Simulation summary

| formula | system | theory | result |
|---|---|---|---|
| gaseous GaF3(PMe3) | - | PBE0-D3(BJ) | Ga-F distance (centre to ligand) 1.761 Å; Ga-P distance (centre to ligand) 2.386 Å; intrinsic atomic orbital charge on the central Ga 1.27 e; Bader charge on the central Ga 1.92 e |
| the reactant complex of the gas-phase ligand exchange GaF3 + AlH(CH3)2 → GaHF2 + Al(CH3)2F | singlet | ωB97X-D3(BJ) | Ga-F distance (bond that the reaction breaks) 1.99 Å; Ga-F Mayer bond order (bond that the reaction breaks) 0.39; Al-H distance (bond that the reaction breaks) 1.57 Å; Al-H Mayer bond order (bond that the reaction breaks) 0.97; Ga-H distance (bond that the reaction forms) 3.79 Å; Ga-H Mayer bond order (bond that the reaction forms) 0.00 |
| gaseous GaF(NH2)⁺ | singlet, cation of: amidofluorogallium | ωB97X-D3(BJ) | Ga-F distance 1.673 Å; Ga-N distance 1.740 Å; F-Ga-N angle 175 degrees |
| gaseous GaF(NH2) | name: amidofluorogallium | ωB97X-D3(BJ) | Ga-F distance 1.773 Å; Ga-N distance 1.833 Å; F-Ga-N angle 114 degrees |